First-principles data

Calculations on MoCu [R-3m] with GGA-PBEsol yield a calculated band-gap energy of 0.00 eV.